First-principles data

Crystal	Case	Functional	Remark	Result
gas-phase protolysis Ni(CH2CHCH2)Cp + HBr → NiCpBr + CH3CHCH2	-	PBE0-D3(BJ)//ωB97X-D3(BJ)	the same calculation in ωB97M-V missed its lab check on activation energies	TS enthalpy relative to isolated reactants (triplet surface, T = 298 K) 55.0 kJ/mol
non-crystalline In-Zn oxide of metal composition In:Zn = 1:2	O atom (bonded to 2 In and 2 Zn; 3.44 Å from the defect) at an O vacancy (charge 0; the missing O was bonded to 4 Zn; nearest metals Zn at 1.4 Å, Zn at 1.6 Å, Zn at 1.7 Å, Zn at 2.3 Å and Zn at 3.1 Å)	HSE06 on r2SCAN geometries	such values missed their lab check; a learned potential made the glass	¹⁷O quadrupolar coupling constant C_Q 1.85 MHz
alpha-cristobalite SiO2 (101) surface carrying 4.9 × 10¹⁴ single silanols/cm²	band of the O-H stretch of weakly hydrogen-bonded OH bonded to Si (one mode per cell) at the reacting site before the step O-HfBr3* + H2S → O-HfBr2(SH)* + HBr (earlier: HfBr4 binds at O-H and loses Br as HBr), simulation cell of 1.6 nm²	PBEsol	-	average length of the stretching bonds 0.986 Å
gaseous RhO(CH2CHCH2)(CO)2	-	ωB97M-V//ωB97X-D3(BJ)	a species has a lower, rearranged form	spin multiplicity M of the ground electronic state 1